Computed values

ZrSi5C3Ge3 [Pm, monoclinic], at a pressure of 16 GPa by revPBE → density of states within about 0.4 eV of the Fermi energy 0.250 states/eV per atom
Re2SeTe3 [P21/m] by LDA → density of states within about 0.4 eV of the Fermi energy 0.535 states/eV per atom
PdNi9Al2 [P4/mmm, tetragonal], (001) in-plane biaxial strain of -2% by LDA → density of states within about 0.4 eV of the Fermi energy 1.177 states/eV per atom, spin polarization around the Fermi energy -26.19 %, highest spin magnetic moment among all atomic sites 0.392 μ_B
W2MoReS8 [P-6m2], -2% biaxial strain in the (0001) plane by GFN1-xTB (tight binding) → density of states within about 0.4 eV of the Fermi energy 0.304 states/eV per atom
copper monoxide (CuO) [P6_3/mmc, hexagonal], at a pressure of 2 GPa by r2SCAN+rVV10 (remark: doubtful) → density of states within about 0.4 eV of the Fermi energy 0.856 states/eV per atom
MgCo6P4 [P-6m2], +2% uniaxial strain along [0001] by LAK → density of states within about 0.4 eV of the Fermi energy 0.567 states/eV per atom, strain energy 3.110 meV atom⁻¹, uniaxial stress σ (positive in tension) 4.600 GPa
Ge3Ga2Te6 [R3m, rhombohedral], (0001) in-plane biaxial strain of +2% by LDA → density of states within about 0.4 eV of the Fermi energy 0.342 states/eV per atom
ordered MoVS3.5Se0.5 [P3m1, trigonal] by optB88-vdW → density of states within about 0.4 eV of the Fermi energy 0.292 states/eV per atom, spin polarization around the Fermi energy -16.30 %, highest spin magnetic moment among all atomic sites 0.723 μ_B
PdNi [R-3m, rhombohedral] by GGA-PBE → density of states within about 0.4 eV of the Fermi energy 1.436 states/eV per atom, spin polarization around the Fermi energy -64.50 %, highest spin magnetic moment among all atomic sites 0.824 μ_B
Ta4InTe4Se4 [F-43m, cubic] by GGA-PBEsol (remark: doubtful) → density of states within about 0.4 eV of the Fermi energy 0.414 states/eV per atom
Hf4Zr4C3N5 [Cm, monoclinic], +3.6% [100]/[010] shear strain by GGA-PBEsol → density of states within about 0.4 eV of the Fermi energy 0.260 states/eV per atom, strain energy 10.34 meV atom⁻¹, shear stress σ_s 7.749 GPa
Nb7Fe6 mu phase by r²SCAN → density of states within about 0.4 eV of the Fermi energy 0.948 states/eV per atom, spin polarization around the Fermi energy -0.84 %, highest spin magnetic moment among all atomic sites 1.996 μ_B
Ta5NbN6 [Cm] by SCAN → density of states within about 0.4 eV of the Fermi energy 0.105 states/eV per atom
TaMo3S8 [Imm2, orthorhombic], +1% [010] uniaxial strain, lateral dimensions fixed by GFN1-xTB (tight binding) → density of states within about 0.4 eV of the Fermi energy 0.320 states/eV per atom
CoRu3Si8 [Pmmm, orthorhombic], with the lattice vectors of CoNi3Si8 by GGA-PBEsol → density of states within about 0.4 eV of the Fermi energy 0.431 states/eV per atom
Sc3Co2Si3 [Cmcm], at 10 GPa by WC → density of states within about 0.4 eV of the Fermi energy 0.641 states/eV per atom
Hf2CN [C2/m], -1% uniaxial strain along [100] by GGA-PBEsol → density of states within about 0.4 eV of the Fermi energy 0.203 states/eV per atom, strain energy 1.807 meV atom⁻¹, uniaxial stress σ (positive in tension) -4.476 GPa
Sr3FeN3 [P6_3/m, hexagonal] by GGA-PBEsol → density of states within about 0.4 eV of the Fermi energy 0.281 states/eV per atom, highest spin magnetic moment among all atomic sites 1.555 μ_B
Co2ZnO3 [C2/m, monoclinic], ↑↓↑↓ spin stacking of (010) planes by GGA-PBE → density of states within about 0.4 eV of the Fermi energy 0.942 states/eV per atom, highest spin magnetic moment among all atomic sites 2.417 μ_B, ΔE vs. the FM-initialized calculation 84.50 meV per Co atom
PtSnV2Se8 [P3m1], +1% biaxial strain in the (0001) plane by rev-vdW-DF2 → density of states within about 0.4 eV of the Fermi energy 0.527 states/eV per atom, spin polarization around the Fermi energy 68.60 %, highest spin magnetic moment among all atomic sites 1.356 μ_B, strain energy 1.715 meV atom⁻¹, average in-plane stress (tensile positive) 1.174 GPa
Cd3S2Se [P2/m, monoclinic] by GGA-PBEsol (remark: doubtful) → density of states within about 0.4 eV of the Fermi energy 0.110 states/eV per atom
Li2VSe2 [P-4m2, tetragonal], ferromagnetic configuration by LAK → density of states within about 0.4 eV of the Fermi energy 0.260 states/eV per atom, spin polarization around the Fermi energy 97.78 %, highest spin magnetic moment among all atomic sites 2.585 μ_B
Si6CGe5 [P3m1, trigonal], (0001) in-plane biaxial strain of +1.5% by GFN1-xTB (tight binding) → density of states within about 0.4 eV of the Fermi energy 0.097 states/eV per atom, strain energy 5.402 meV atom⁻¹, average in-plane stress (tensile positive) 2.698 GPa
RuCo3Si8 [Cmmm, orthorhombic] by r²SCAN → density of states within about 0.4 eV of the Fermi energy 0.386 states/eV per atom
W2MoNbS8 [P3m1, trigonal], at a pressure of 4 GPa by r2SCAN+rVV10 → density of states within about 0.4 eV of the Fermi energy 0.181 states/eV per atom
Pd2Au2In3Sn [Amm2, orthorhombic] by GGA-PBEsol → density of states within about 0.4 eV of the Fermi energy 0.343 states/eV per atom
Hf2Zr3TiN6 [P3m1, trigonal] by WC → density of states within about 0.4 eV of the Fermi energy 0.335 states/eV per atom
Ru5Cu2Al7 [P4/mmm, tetragonal] by GGA-PBEsol (remark: doubtful: the average over energy may be far from the value at the Fermi level itself, and can even change the other way) → density of states within about 0.4 eV of the Fermi energy 0.484 states/eV per atom
AlB3As4 [Imm2, orthorhombic], at a pressure of 3 GPa by rev-vdW-DF2 (remark: doubtful: the average over energy may be far from the value at the Fermi level itself, and can even change the other way) → density of states within about 0.4 eV of the Fermi energy 0.159 states/eV per atom
Ge2Si5C5 [Cm, monoclinic], +3.38% [010]/[100] shear strain by r2SCAN+rVV10 → density of states within about 0.4 eV of the Fermi energy 0.122 states/eV per atom
Nb3WO8 [Immm, orthorhombic], at a pressure of 20 GPa by GGA-PBEsol → density of states within about 0.4 eV of the Fermi energy 0.424 states/eV per atom
Ti2Pt3SSe9 [P3m1, trigonal] by LAK (remark: doubtful) → density of states within about 0.4 eV of the Fermi energy 0.241 states/eV per atom